DFT results

[RPA] rock-salt RbBr (Fm-3m), on the r2SCAN+rVV10 structure: B0 = 15 GPa; vs observed: bulk modulus = 13 GPa (NaCl structure, 298 K, adiabatic)
[DFT (r2SCAN)] DyCuGe (dysprosium copper germanide) (P63mc): longitudinal acoustic velocity (vL) = 4.45 km/s